## Hf1 O2 in P4₂/nmc
r2SCAN results
ion-clamped dielectric constant (r²SCAN): 4.73
expt.: Hf1 O2 (phase not stated): electronic permittivity 4 (from refractive index squared)